Computed values

crystal; space group; case; functional; remark; result
4H-SiC; -; Ag replacing Si (AgSi), 4H polytype, charge -3, on the Si site with 4 C at 1.88 to 1.89 Å, atom: C with 3 Si at 1.79 Å and 1 Ag at 2.14 Å, 2.1 Å from the defect; HSE06 ΔSCF on r2SCAN geometries; such values missed their lab check; "C 1s XPS chemical shift vs. the equivalent site in the defect-free crystal -2.39 eV; C 1s XPS chemical shift vs. the mean of all carbon sites in the defect-free crystal -2.36 eV"
reaction Ni(iPr-dad)2* → Ni(CH3CH(CH3)NCHCHNC(CH3)CH3)(iPr-dad)* + H* on Ni/Si-terminated NiSi(111) precovered with 1.3 N(CH3)2 per nm²; -; 1.54 nm² cell, iPr-dad: 1,4-diisopropyl-1,4-diazabutadiene; r2SCAN+rVV10//rev-vdW-DF2; "the same calculation in rev-vdW-DF2 missed its lab check on clean surfaces' barriers; any barrier to entering the layer is left out"; E_TS − E(gas-phase reactant) -1.19 eV
θ-Al₂O₃; No. 12; N replacing O (NO), charge +2, at a 3-fold site of O, C1 symmetry, local vibrational mode: the only one, mainly a stretch of O-N; RPBE at r2SCAN's lattice; its lab check passed, but had no case like this; harmonic vibrational wavenumber 1009 cm^-1
W diffusion along the coincidence interface of Ru(0001) with two sheets of graphene; -; graphene strained by -1% and -1% to fit a 13:16 surface-cell match at 13.9° rotation; r2SCAN+rVV10; "the same calculation in r2SCAN missed its lab check; an idealized interface"; segregation energy from the energetically most favorable site in bulk ruthenium (negative if exothermic) -0.40 eV
bare TiC(100); -; ordered monolayer of the carboxylic acid C13H26O2 (R-COOH → RCOO* + ½ H2, R = dodecyl), 4.29 molecules per nm², 2 per cell; optB88-vdW on rev-vdW-DF2 geometries; not checked against measurements; monolayer formation energy per molecule from the uncoated substrate and the vapor (negative values favorable) -2.55 eV
amorphous indium gallium zinc oxide with an atomic ratio of In:Ga:Zn = 3:2:1; -; In atom (bonded to 6 O at 2.09 to 2.57 Å), defect-free, melt-quenched sample 8; r²SCAN; "such values missed their lab check, which had only other elements; a learned potential made the glass"; "C_Q(¹¹⁵In) -198 MHz; η (EFG) 0.60"
α-cristobalite SiO2(101) with 4.9 single silanols per nm²; -; reaction Co(CO)3(NO) → Co(CO)2(NO)* + CO (neutral ligand's displacement), 1.63 nm² cell; r2SCAN+rVV10; -; "R(Co-O) in the transition-state geometry, new bond 2.25 Å; R(Co-C) in the transition-state geometry, bond broken 2.68 Å; lower-bound estimate of the transition structure's imaginary frequency 135 cm^-1"
amorphous indium gallium zinc oxide with an atomic ratio of In:Ga:Zn = 2:1:3; -; "O atom (bonded to 3 In and 1 Zn; 3.25 Å from the defect) at interstitial H (charge -1; as H on metal; nearest metals Ga at 1.6 Å, In at 2.1 Å, In at 2.9 Å, Zn at 3.4 Å and Ga at 3.7 Å)"; HSE06 on r2SCAN geometries; "such values missed their lab check; a learned potential made the glass; usually not the lowest form at this charge; includes a lasting rearrangement of the glass; the sign means little, as η is near 1"; ¹⁷O C_Q 4.35 MHz
reaction Ru(EtCp)(dmpd)* → Ru(CH3C(CH2)CHC(CH2)CH2)(EtCp)* + H* on Ru(10-15) precovered with 5.9 O per nm²; -; 1.69 nm² cell, dmpd: 2,4-dimethylpentadienyl; harmonic transition-state theory on rev-vdW-DF2; "this method missed its lab check on clean surfaces' barriers; the layer rearranges into a higher form than its reference, and a lower one may exist; the search may have missed a lower arrangement of the layer; may be too fast, as any rise to the separated fragments isn't counted"; "200 °C forward rate constant, log10(k/s⁻¹) 3.5; 300 °C forward rate constant, log10(k/s⁻¹) 5.1; 400 °C forward rate constant, log10(k/s⁻¹) 6.2"
monoclinic ZrO₂, space group P21/c, with Mg on 6.25% and Nb on 12.5% of cation sites; -; zero pressure, one Zr₂₆Nb₄Mg₂O₆₄ SQS; HSE06; not checked against measurements; "min(a_pc, b_pc, c_pc) 5.115 Å; length of the middle pseudocubic axis 5.170 Å; maximum pseudocubic lattice parameter 5.299 Å"
the reaction N2H4* + F* → NH2NH* + HF* on Hf/N-terminated HfN(100); -; -; harmonic transition-state theory on r2SCAN+rVV10//rev-vdW-DF2; "the same calculation in rev-vdW-DF2 missed its lab check on barriers; freeing the products takes more than this barrier; a lower minimum lies just before the saddle; probably too high; no saddle, and the path may rise further; a reactant or product has no intact minimum"; "200 °C forward rate constant per site at unit coverages, log10(k/s⁻¹) -1.3; 300 °C forward rate constant per site at unit coverages, log10(k/s⁻¹) 1.4; 400 °C forward rate constant per site at unit coverages, log10(k/s⁻¹) 3.3"
short-circuited Pt/PbTiO₃/Pt heterostructure (tetragonal P4mm film, all layers (001)-oriented); -; PbO-terminated film, 17 cation planes, fcc Pt electrodes clamped to the film lattice, abrupt monodomain model, top interface with a full layer of Ba on the outermost cation sites, polarization pointing into the top interface, layers counted from the bottom one; r2SCAN+rVV10; not checked against measurements; "mean cation Bader charge q_Bader in cation plane 1 1.41 e; mean cation Bader charge q_Bader in cation plane 2 2.30 e; mean cation Bader charge q_Bader in cation plane 3 1.43 e; mean cation Bader charge q_Bader in cation plane 4 2.30 e; mean cation Bader charge q_Bader in cation plane 5 1.43 e; mean cation Bader charge q_Bader in cation plane 6 2.30 e"